First-principles data

Formula & Space group & Method & Remark & ω$_{max}$(Γ) [cm⁻¹] \\
\hline
Cu$_{2}$AgCo & Pmm2, #25 & SevenNet-0 (machine-learned potential) & without LO-TO splitting & 234 \\
Ga$_{2}$In$_{2}$S$_{3}$Te & Pm, #6 & PET-OMat-S (machine-learned potential) & doubtful: it relaxed to a cell whose proportions differ from the given one's by over 8%; without LO-TO splitting & 334 \\
Al$_{3}$GaRh$_{4}$La$_{2}$ & P-4m2, #115 & DFT-r2SCAN & without LO-TO splitting & 339 \\
PtCoMnHf & Pmmm, #47 & PET-OMat-S (machine-learned potential) & without LO-TO splitting & 242 \\